DFT results

aqueous cleavage of the Si-F bond of Si(OSiH3)3-F (a cluster model of fluorinated SiO2) by water (helped by NH4⁺), 3 further explicit waters, etchant at 1 mol/L, associative path / ωB97M-V/SMD//B3LYP-D4 (remark: this method missed its lab check) / relative electronic energy of the product complex (separated reactants set to zero) -20.9 kJ mol⁻¹
atomic O adsorbed on amorphous SiO2 with 2.1 OSiMe3 and 2.1 OH per nm², coverage 0.69 per nm² / r²SCAN+rVV10 (remark: not checked against measurements; distant slab atoms move, so it may depend on the cell's size; one small patch, and a learned potential made the glass; the surface is metastable, as it has a lower form; at best metastable, as a reacted form is lower in r2SCAN+rVV10; a bond of the surface opens) / adsorption energy, defined as E(adsorbate/surface) − E(surface) − E(free adsorbate) -1.84 eV / Ead referenced to 0.5 O2 0.99 eV
otherwise hydrogen-terminated Si(001) 2x1 surface with non-rebonded SB-type steps, reaction Si2H5* + H* → SiH2* + SiH4(g) (elimination from an adsorbed fragment; the group's SiH3 leaves with the other site's H) at two neighbouring atoms of a step's edge (Si-Si2H5 and Si-H), 4.73 nm² cell / HSE06-D3(BJ)//r²SCAN+rVV10 (remark: not checked against measurements) / reaction energy ΔEr to the isolated products 1.28 eV / surface reaction energy excluding product desorption 2.43 eV
SiO2 on Si0.75Ge0.25(001) strained to the silicon lattice, Si dangling bond (backed by two Si and one Ge, a model of the Pb1 centre) near the interface, 1.0 Å into the Si0.75Ge0.25 from interface 1, total charge +1, reaction: Si-H + H on an anion → bare Si + H2 / DFT (r2SCAN) (remark: one path at one site in one model; the H2 is bound to the site; the reactants have a lower arrangement; the same calculation in HSE06 missed its lab check) / energy of the reaction's starting state measured from an isolated uncharged dangling bond, H2 in vacuum and a hole at the Si0.75Ge0.25 valence-band top 0.48 eV
single adatom of Ru at a step of type A (square microfacet) on Ru(0001), its edge row having Al in every third site / RPBE (remark: the added element's arrangement is assumed) / adsorption energy difference between the foot of the step and the terrace (step minus terrace, negative if the step is favored) -0.994 eV
free-standing ZrO2 slab (parent phase: polar orthorhombic Pca21, orientation: (011), cation layers: 8), polar axis c, in-plane lattice relaxed, with areas as cut, bare, faces named by its polarization as cut / r²SCAN+rVV10 (remark: not checked against measurements; the film left that phase as it relaxed, and what it became depends on the search) / effective coordination number in cation layer 7, counted from the positively polarized surface 6.7 / effective coordination number in cation layer 8, counted from the positively polarized surface 5.9
GaAs(110), with one OH on each top Ga and one H on each top As, etch step *Ga + *AsH2 + HF(g) → *Ga-F + AsH3(g) (HF turning AsH2 into AsH3; once the site has reacted with 1 HF), 1.35 nm² cell / rev-vdW-DF2//r²SCAN+rVV10 (remark: not checked against measurements; a surface atom is also pulled from its site; the surface is metastable, as it has a lower form) / overall reaction energy, separated reactants to separated products -0.28 eV / reaction energy to the adsorbed products, referenced to the separated reactants, excluding desorption 0.13 eV
fluorinated monoclinic ZrO2(-111) surface at a F coverage of 18.0 nm⁻², reaction Zr(CH3)3* + F* → Zr vacancy + ZrF(CH3)3(g) at a top Zr atom (originally bonded to already come out onto the surface, 6.4 Å from its site, and has 6 F), in a rebuilt form of the surface, 1.33 nm² cell / r²SCAN+rVV10 (remark: not checked against measurements; the surface has many rebuilt forms, and lower ones may exist; the surface is metastable, as it has a lower form) / E_des(etch product) 2.10 eV
a-InGaZnO4 at a low density of 5.24 g/cm³, Zn atom (with a share of the trapped electrons; neighbours O at 2.01, 2.02 and 2.03 Å; nearest metal Zn at 2.56 Å; 1.86 Å from the defect) at an O vacancy holding one H (charge -1; as H on metal; the missing O was bonded to 1 In and 2 Zn; nearest metals In at 1.7 Å, Zn at 1.8 Å, Zn at 1.9 Å, Zn at 2.5 Å and Zn at 3.2 Å) / DFT (r2SCAN) (remark: such values missed their lab check; a learned potential made the glass; metals trap two of the electrons, and in HSE06 such forms are almost never as stable as charge +1) / ⁶⁷Zn NMR quadrupolar coupling parameter C_Q -10.7 MHz / quadrupolar asymmetry parameter ηQ 0.80
gaseous RhH2F⁻, doublet, anion of: fluorodihydridorhodium / ωB97X-D3(BJ) / harmonic vibrational frequency of mode 1 of 6 (ascending order) 213 1/cm / harmonic vibrational frequency of mode 2 of 6 (ascending order) 390 1/cm / harmonic vibrational frequency of mode 3 of 6 (ascending order) 398 1/cm / harmonic vibrational frequency of mode 4 of 6 (ascending order) 752 1/cm / harmonic vibrational frequency of mode 5 of 6 (ascending order) 2026 1/cm / harmonic vibrational frequency of mode 6 of 6 (ascending order) 2113 1/cm
the reaction CCN* → CN* + C* on Al/Rh-terminated RhAl(110) / rev-vdW-DF2 (remark: not checked against measurements) / reaction energy at infinite separation of the adsorbed species 0.29 eV
a-HfO2 (6.7 OH/nm²), N atom (bonded to 2 C and Hf; accepting an H bond from O) of intact adsorbed HfCp(NMe2)3, coverage 0.84 per nm² / HSE06 ΔSCF on r²SCAN+rVV10 geometries (remark: not checked against measurements; one small patch, and a learned potential made the glass; at best metastable, as a reacted form is lower; a bond of the surface opens) / N 1s core-level shift relative to N bonded to 2 C and one Hf in gas-phase CpHf(NMe2)3 -0.06 eV
gas-phase dissociation SbH2(iPr) → SbH(iPr) + H / PBE0-D3(BJ)//ωB97X-D3(BJ) (remark: not checked against measurements) / D_0 2.71 eV
reaction MoCl4(gas) + 8 SiH3Cl(gas) ⟶ MoSi2(solid) + 6 SiCl2(gas) + 12 H2(gas) / optB88-vdW//rev-vdW-DF2 (remark: this method missed its lab check, putting depositions too far uphill) / reaction energy from total electronic energies 4.21 eV / reaction Gibbs energy at 200 °C with all gaseous species at partial pressures of 1 bar -1.52 eV / reaction Gibbs energy at 300 °C with all gaseous species at partial pressures of 1 bar -2.57 eV / reaction Gibbs energy at 400 °C with all gaseous species at partial pressures of 1 bar -3.64 eV
t-Hf0.5Zr0.5O2:Sc (P42/nmc) with 12.5% Sc on the cation sublattice and 3.12% charge-compensating V_O on the O sublattice, stress-free, one quasi-random Hf14Zr14Sc4O62 cell / r²SCAN+rVV10 / CN_eff(O) 3.5 / average first-shell bond length of O 2.152 angstrom
clean (110) surface of molybdenum, reaction [C4H7O]* + Mo(cht)(CO)3 → [C4H7O]Mo(cht)(CO)2* + CO (Mo(cht)(CO)3 = tricarbonyl(cycloheptatriene)molybdenum) at a full inhibitor layer of butanal (bound by butanal → C4H7O* + ½ H2; 5.9 per nm²), less one molecule per cell,, 1.54 nm² cell / r²SCAN+rVV10 (remark: a spectator ligand has slipped on or left its metal; an unconfirmed saddle) / r‡(Mo–O) for the reacting atoms 2.07 angstrom / r‡(Mo–C) for the reacting atoms 3.42 angstrom
GaN (P63mc), Sn on N's site at the I1 stacking fault on (0001), charge -1 / DFT (r2SCAN) / Q_Bader(Sn), site nearest the fault plane -0.58 e / nearest-neighbour distance of Sn at the site closest to the fault plane 2.33 angstrom / net atomic charge of Sn from Bader analysis, far from the fault -0.60 e / shortest bond length of Sn in the bulk-like region away from the fault 2.33 angstrom
prereactive complex in the gas-phase abstraction reaction of RhH(CO)4 with CH3 forming Rh(CO)4 and CH4, doublet / PW6B95-D3(BJ)//ωB97X-D3(BJ) (remark: not checked against measurements) / enthalpy change from the free reactants at 298 K -0.3 kJ mol⁻¹
Cl_O defect in a-In-Zn-O (In/Zn = 1/1), at an O site originally bonded to Zn at 1.97 Å, In at 2.17 Å, In at 2.17 Å, In at 2.22 Å / DD-PBE0 (remark: a learned potential made the glass; not checked against measurements; one site in one model) / ΔE_rxn of O vacancy filling (½Cl2 reference, charge 0 → +1, EF = EC, negative when favored) -1.97 eV / ΔE_rxn of O vacancy filling (½Cl2 reference, charge +2 → +1, EF = EC, negative when favored) -1.91 eV
pristine cobalt (0001) substrate, O atom (bonded to 3 Co of the surface; one of 2 alike) of reacted O2 (split into 2 × O (on Co)), coverage 1.19 per nm² / RPBE ΔSCF on r²SCAN+rVV10 geometries (remark: other products may be lower) / binding energy Eb of the oxygen 1s level with respect to the Fermi energy after calibration to one experimental line 529.50 eV
fourth transition state in the aqueous cleavage of the Ge-O bond of Ge(OH)F2-OGe(OH)3 (a cluster model of GeO2) by acid hydrolysis with H3O⁺, 3 further explicit waters, etchant at 1 mol/L, associative path; at this point: Ge-O breaks and H transfer / B3LYP-D4/C-PCM / distance between the central Ge and the leaving O 2.811 angstrom / imaginary frequency magnitude 66 1/cm
α-As2Te3 (C2/m), Na on As's site, on the 4i site with 3 Te neighbours at a mean 2.66 Å / r²SCAN+rVV10 with HSE06 band edges (remark: a lower state may be missing; a further charge may be stable; this method missed its lab check) / most positive stable charge state 0.00 e / minimum stable charge state -2 e
non-crystalline In–Ga–Zn oxide with [In]:[Ga]:[Zn] = 2:1:2, In atom (bonded to 5 O; 3.65 Å from the defect) at an O vacancy holding one H (charge -1; as H on metal; the missing O was bonded to 1 In, 1 Ga and 2 Zn; nearest metals Ga at 1.5 Å, In at 1.9 Å, Zn at 2.2 Å, In at 3.0 Å and In at 3.6 Å) / DFT (r2SCAN) (remark: such values missed their lab check, which had only other elements; a learned potential made the glass; metals trap two of the electrons, and in HSE06 such forms are almost never as stable as charge +1) / C_Q(¹¹⁵In) 258 MHz / quadrupolar asymmetry parameter ηQ 0.26
Li2MgPb (Fm-3m), r2SCAN structure / DFT (r2SCAN) / Fermi velocity averaged over the Fermi surface 9.59 ×10⁵ m/s
reaction AlCpCl* → AlCl* + (Cp)* on Al-terminated Al3Ti(110) / optB88-vdW//rev-vdW-DF2 (remark: the same calculation in rev-vdW-DF2 missed its lab check) / Ea from the adsorbed reactant 0.59 eV
O-site N dopant in amorphous InGaZnO (In/Ga/Zn = 3/1/1), at an O site originally bonded to Zn at 2.07 Å, In at 2.12 Å, In at 2.16 Å, In at 2.22 Å, Fermi level at the conduction band minimum, against ½N2 and ½O2 / DD-PBE0 (remark: a learned potential made the glass; not checked against measurements, and a related check on crystals missed; a single hole may be bound too weakly; one site in one model) / formation energy of the defect in the 0 charge state 5.14 eV
MFM capacitor at V = 0 (film: Pca21 Hf0.5Zr0.5O2 (001), both electrodes: MoN (0001) with Mo termination), 8 cation planes thick, ordered alloy, NiAs-type MoN strained to fit the film, abrupt single-domain model, polarization counted from cubic fluorite / r²SCAN+rVV10 (remark: the same calculation in HSE06 missed its lab check; the electrode is strained by up to 8.1%) / φBn at the interface where P points from the electrode into the film 1.35 eV / n-type Schottky barrier with polarisation pointing towards the interface 2.10 eV / hole Schottky barrier height with polarization pointing away from the interface 3.26 eV / hole injection barrier at the electrode to which the polarization points 2.52 eV
initially bare Cu(111), after adsorbing 13.7 S per nm², 0.66 nm² cell / r²SCAN+rVV10 (remark: a rebuilt layer, which a real surface needn't reach; from a provisional projection) / mean ICOHP per S–Cu bond for added S coordinated to 5 Cu and lying more than 0.6 Å below at least one of them -1.78 eV / mean sulfur–copper bond order from ICOBI for added sulfur that is 5-fold coordinated by copper and sits over 0.6 Å below at least one of those atoms 0.24
gaseous Co(allyl), name: (allyl)cobalt / B2GP-PLYP-D3(BJ)//ωB97X-D3(BJ) (remark: not checked against measurements) / ionization energy without geometry relaxation 6.80 eV / AIE 6.71 eV / vertical first electron affinity 0.31 eV
2H-MoTe2, N replacing Te (N_Te) / r²SCAN+rVV10 / net atomic charge of N from Bader analysis, defect charge state 0 -1.21 e / net atomic charge of N from Bader analysis, defect charge state -1 -1.23 e
surface reaction SiCl2N(CH3)2(ad) → N(CH3)2(ad) + SiCl2(ad) on Si-terminated TiSi2(021) (C49 phase, axis order a < c < b) / rev-vdW-DF2 (remark: this method missed its lab check; the barrier may be too low, as DFT didn't follow the whole path) / Ea from the adsorbed reactant 0.41 eV
3C-SiC (F-43m), Zr on C's site / DD-RSH-CAM / minimum stable charge state 0.00 e